First-principles data

The (100) face of Cu3InSe4 (space group I-42m) (14.0 Å slab) was studied in r²SCAN, where its E_vac − EF equals 5.18 eV.
Within vdW-DF-cx, VMo2CrO6 (space group R3) is found to have a calculated energy of the lowest unoccupied state relative to the highest occupied state of 0.000 eV.
Within HSE, PdAuSnBi (space group P3m1) (remark: doubtful: it includes the strain energy of another functional's geometry) is found to have an enthalpy of formation of -0.31 eV per atom.
Substitutional hafnium on the scandium site in ScGeTaO6 (space group P4_2nm) (1/4 substitution) was studied in HSE (remark: doubtful: it includes the strain energy of another functional's geometry), where its energy of substitution equals 1.02 eV.
H substituting for O (site 1 of 4) in La3GaO6 (space group Cmc21) (1 in 24) was studied in GGA-PBEsol, where its net magnetic moment of the simulation cell (spin only) equals 1 μ_B and its largest atomic spin magnetic moment equals 0.070 μ_B.
The (100) face of Hf4Fe (space group I4/m) (3.8 Å slab) was studied in HSE, where its net magnetic moment μ equals 0.49 Bohr magnetons per atom.
Substitutional rubidium on the potassium site in KH (space group Fm-3m) (1/16 substitution) was studied in r²SCAN, where its energy of substitution equals 0.11 eV.
The (100) surface of RaZnPF (space group P4/nmm) (8.3 Å film) was studied in HSE, where its mean nearest-neighbour distance equals 2.510 Å, its film thickness measured between the outermost atomic centers equals 6.641 Å and its min. internuclear distance equals 2.346 Å.